Ti3Pd3Ge2Si (P-62m) / DFT (PBEsol) / K_0 173 GPa
SnRbKI6 (Pc) / MACE-MPA-0 (machine-learned potential) / K_0 8 GPa
Hf3CdMg2N6 (P31m) / SevenNet-l3i5 (machine-learned potential) / K_0 165 GPa
AgCo2Ru (P3m1) / DFT (PBEsol) / K_0 208 GPa
TiIr8 (I4/mmm) / DFT (PBEsol) / K_0 359 GPa
Cd4PdZnPt6Y4 (Cm) / PET-MAD-S 1.6 (machine-learned potential) / K_0 105 GPa
Sr4Si3GeF4 (Pm) / PET-MAD-S 1.6+D3(BJ) (machine-learned potential) / K_0 64 GPa
PtNiSi2 (P21/m) / DFT (PBEsol) / K_0 193 GPa
In2Ti4Hf2C (I4/mmm) / PET-OMAD-S (machine-learned potential) (remark: doubtful: it relaxed to a cell whose proportions differ from the given one's by over 8%) / K_0 120 GPa
Ni2Y2Te (P-6m2) / DFT (PBEsol) / K_0 86 GPa
Cu6Pt5Pd2NiCo2 (P1) / EAM (force field) / K_0 158 GPa
GaIn4N5 (Imm2) / PET-OMAD-S+D3(BJ) (machine-learned potential) / K_0 145 GPa